Calculated properties

Mn2PdAuSb2 (space group P-4m2) | PBEsol | ρ 8.966 g/cm^3 | nearest-neighbor distance averaged over all atoms 2.678 angstrom | lattice constant a 4.400 angstrom | cell length c 6.283 angstrom | average nearest-neighbor distance at the 8-coordinate Pd site 2.669 angstrom
Sc3Ti3FeBiSb (space group P-62m) | r2SCAN | ρ 5.970 g/cm^3 | nearest-neighbor distance averaged over all atoms 2.741 angstrom | lattice constant a 7.350 angstrom | cell length c 7.908 angstrom
Na4BaAs2 (space group R-3m) | r2SCAN | ρ 3.337 g/cm^3 | nearest-neighbor distance averaged over all atoms 3.017 angstrom | lattice constant a 4.994 angstrom | cell length c 26.20 angstrom | d_avg (Na site to first-shell neighbours) 3.146 angstrom
Ag2ZnSnS4 (silver zinc tin sulfide) (space group Ama2) | PBEsol | ρ 4.906 g/cm^3 | nearest-neighbor distance averaged over all atoms 2.383 angstrom | lattice constant a 8.019 angstrom | b 8.083 angstrom | cell length c 11.03 angstrom; vs lab value: Ag2ZnSnS4 (pirquitasite, I-4): density = 4.822 g/cm³ (X-ray density, natural mineral)
Bi2ScS4Cl (space group C2/m) | r2SCAN | ρ 5.471 g/cm^3 | nearest-neighbor distance averaged over all atoms 2.677 angstrom | lattice constant a 12.48 angstrom | b 3.859 angstrom | cell length c 8.861 angstrom | angle between the a and c axes of the conventional cell 117.0 degrees
ordered C2Te0.5S2.5 (space group Pc), 2 GPa | r2SCAN+D3(BJ) | ρ 3.068 g/cm^3 | nearest-neighbor distance averaged over all atoms 1.665 angstrom | d_avg (Te site to first-shell neighbours) 2.031 angstrom
La4Ni3PtO10 (space group P-1) | HSE06 | ρ 7.634 g/cm^3 | nearest-neighbor distance averaged over all atoms 2.040 angstrom | lattice constant a 5.587 angstrom | b 5.614 angstrom | cell length c 7.591 angstrom | average nearest-neighbor distance at the 4-coordinate Pt site 2.010 angstrom
URh2Si2 (space group I4/mmm) | PBEsol | ρ 10.58 g/cm^3 | nearest-neighbor distance averaged over all atoms 2.494 angstrom | lattice constant a 3.960 angstrom | cell length c 10.01 angstrom | average nearest-neighbor distance at the 5-coordinate Si site 2.378 angstrom; vs lab value: a = 4.012, c = 10.06 Å (ThCr2Si2 type)
Nb6GaSn (space group Pm-3) | r2SCAN | ρ 8.642 g/cm^3 | nearest-neighbor distance averaged over all atoms 2.637 angstrom | lattice constant a 5.233 angstrom | average nearest-neighbor distance at the 12-coordinate Sn site 2.943 angstrom
SnS (tin monosulfide) (space group P63/mmc), 1.5 GPa | PBEsol | ρ 5.425 g/cm^3 | nearest-neighbor distance averaged over all atoms 2.864 angstrom | shortest interatomic distance involving Sn 2.864 angstrom; vs lab value: SnS (herzenbergite, GeS type, Pnma) at ambient pressure: density = 5.197 g/cm³ (298 K, X-ray diffraction)
GaBi3Se2Te4 (space group Imm2) | r2SCAN | ρ 7.309 g/cm^3 | nearest-neighbor distance averaged over all atoms 2.996 angstrom | lattice constant a 4.296 angstrom | b 6.230 angstrom | cell length c 23.17 angstrom | average nearest-neighbor distance at the 6-coordinate Ga site 3.153 angstrom
Nb3CrAl2Ge2 (space group P3m1) | PBEsol (remark: not the ground state) | ρ 6.907 g/cm^3 | nearest-neighbor distance averaged over all atoms 2.708 angstrom | lattice constant a 2.903 angstrom | cell length c 17.45 angstrom | average nearest-neighbor distance at the 6-coordinate Ge site 2.730 angstrom
ordered BiGaS1.5Te1.5 (space group R3m) | r2SCAN+rVV10 | ρ 6.512 g/cm^3 | nearest-neighbor distance averaged over all atoms 2.777 angstrom | lattice constant a 3.961 angstrom | cell length c 58.35 angstrom | average nearest-neighbor distance at the 6-coordinate Bi site 2.972 angstrom
La4BiTe3 (space group Cmmm) | r2SCAN | ρ 6.821 g/cm^3 | nearest-neighbor distance averaged over all atoms 3.268 angstrom | lattice constant a 9.238 angstrom | b 13.07 angstrom | cell length c 4.626 angstrom | average nearest-neighbor distance at the 6-coordinate Bi site 3.268 angstrom
CsCl-type rhodium aluminide, under biaxial strain of +2% in the (110) plane | r2SCAN | ρ 7.974 g/cm^3 | nearest-neighbor distance averaged over all atoms 2.570 angstrom | d_min(Al–first shell) 2.570 angstrom | longest Al bond length in the first coordination shell 2.630 angstrom | strain component in the direction normal to (110) -1.524 %; vs lab value: unstrained RhAl (Pm-3m): density = 8.1 g/cm³ (X-ray)
HfSn2S2Te2Se2 (space group C2/m) | rev-vdW-DF2 | ρ 5.962 g/cm^3 | nearest-neighbor distance averaged over all atoms 2.692 angstrom | lattice constant a 14.16 angstrom | b 3.742 angstrom | cell length c 9.800 angstrom | angle between the a and c axes of the conventional cell 106.7 degrees
BaPbBr (space group R-3m) | r2SCAN+D3(BJ) | ρ 6.278 g/cm^3 | nearest-neighbor distance averaged over all atoms 3.188 angstrom | lattice constant a 5.028 angstrom | cell length c 30.76 angstrom | average nearest-neighbor distance at the 3-coordinate Br site 3.206 angstrom
Zr2Cd3Ga (space group Fmmm) | r2SCAN | ρ 8.012 g/cm^3 | nearest-neighbor distance averaged over all atoms 2.814 angstrom | lattice constant a 6.457 angstrom | b 9.352 angstrom | cell length c 16.18 angstrom | average nearest-neighbor distance at the 3-coordinate Cd site 2.711 angstrom
Mg6GeO8 (space group Fm-3m), +1.6% biaxial strain in the (001) plane | HSE06 | ρ 3.830 g/cm^3 | nearest-neighbor distance averaged over all atoms 1.998 angstrom | d_min(Mg–first shell) 2.073 angstrom | longest Mg bond length in the first coordination shell 2.139 angstrom | strain component in the direction normal to (001) -1.051 %
fluorite calcium fluoride, under biaxial strain of +3% in the (110) plane | HSE06 | ρ 3.063 g/cm^3 | nearest-neighbor distance averaged over all atoms 2.362 angstrom | d_min(Ca–first shell) 2.362 angstrom | longest Ca bond length in the first coordination shell 2.431 angstrom | strain component in the direction normal to (110) -2.381 %; vs lab value: unstrained CaF2 (CaF2 type, Fm-3m): density = 3.18 g/cm³
TaV5 (space group P-3m1) | r2SCAN | ρ 8.522 g/cm^3 | nearest-neighbor distance averaged over all atoms 2.581 angstrom | lattice constant a 4.302 angstrom | cell length c 5.297 angstrom | average nearest-neighbor distance at the 8-coordinate Ta site 2.659 angstrom
MnNiSn (space group Cmcm) | r2SCAN | ρ 8.442 g/cm^3 | nearest-neighbor distance averaged over all atoms 2.603 angstrom | lattice constant a 4.372 angstrom | b 7.567 angstrom | cell length c 5.525 angstrom | average nearest-neighbor distance at the 10-coordinate Ni site 2.748 angstrom
Y2AsPO6 (space group R3m) | HSE06 | ρ 3.675 g/cm^3 | nearest-neighbor distance averaged over all atoms 1.807 angstrom | lattice constant a 6.008 angstrom | cell length c 16.46 angstrom | d_avg (Y site to first-shell neighbours) 2.249 angstrom
ordered Hf0.5Zr0.5Ga (space group P21/c) | r2SCAN | ρ 9.054 g/cm^3 | nearest-neighbor distance averaged over all atoms 2.654 angstrom | lattice constant a 5.442 angstrom | b 5.442 angstrom | cell length c 10.49 angstrom | angle between the a and c axes of the conventional cell 105.0 degrees